Calculated properties

formula	space group	method	result
CrMn2Pt	P4/mmm	r2SCAN meta-GGA	shortest Cr–Mn bond length 2.70 Å; shortest Mn–Pt bond length 2.70 Å
monoclinic strontium orthogermanate	No. 11	r2SCAN meta-GGA	shortest Ge–O bond length 1.75 Å; shortest Sr–O bond length 2.47 Å
rhombohedral LaIrH6	No. 166	r2SCAN meta-GGA	shortest Ir–H bond length 1.66 Å; shortest La–H bond length 2.45 Å
GeVMoO6	Pc	r²SCAN+U	shortest V–O bond length 1.84 Å; shortest Ge–O bond length 1.87 Å; shortest Mo–O bond length 1.99 Å
monoclinic ordered AuIn0.5Al0.5	No. 11	r2SCAN meta-GGA	shortest Au–Al bond length 2.56 Å; shortest Au–In bond length 2.82 Å
NbCoNiRh	Pmmm	r2SCAN meta-GGA	shortest Nb–Co bond length 2.62 Å; shortest Ni–Rh bond length 2.62 Å
monoclinic C8H9F8N4NiP	No. 15	r²SCAN+rVV10	shortest C–H bond length 1.08 Å; shortest H–F bond length 1.13 Å; shortest C–N bond length 1.33 Å; shortest P–F bond length 1.61 Å; shortest Ni–F bond length 2.04 Å
monoclinic (N2H6)(H2PO4)2	No. 14	r²SCAN+rVV10	shortest H–O bond length 1.00 Å; shortest N–H bond length 1.05 Å; shortest P–O bond length 1.51 Å
orthorhombic MnAuInTe3	No. 62	r²SCAN+rVV10	shortest Au–Te bond length 2.62 Å; shortest Mn–Te bond length 2.75 Å; shortest Au–In bond length 2.81 Å
C5H4BaN2O5	P-1	r²SCAN+rVV10	shortest O–H bond length 0.97 Å; shortest N–H bond length 1.03 Å; shortest C–H bond length 1.08 Å; shortest C–O bond length 1.25 Å; d_NN(N–N) 1.33 Å; shortest C–N bond length 1.35 Å
monoclinic Ca3Al3P	No. 11	r2SCAN meta-GGA	d_NN(Al–Al) 2.70 Å; shortest Ca–P bond length 2.91 Å
hexagonal YScB4	No. 191	r2SCAN meta-GGA	d_NN(B–B) 1.86 Å; shortest Sc–B bond length 2.54 Å; shortest Y–B bond length 2.71 Å